We ran PW91 on MoRu3 in P6_3/mmc, No. 194 and found that its DOS near E_F (about ±0.4 eV) is 0.947 states/eV per atom.
We ran DFT (PBEsol) on B1 lead selenide and found that its unit-cell parameter a is 6.106 angstrom, its mass density is 8.348 g/cm3, its ⟨d_NN⟩ is 3.053 angstrom and its average distance d_avg from Se to the 6 nearest atoms is 3.053 angstrom. As measured, it has a = 6.117 Å (cubic) and a density of 8.1 g/cm³ (clausthalite, 288 K).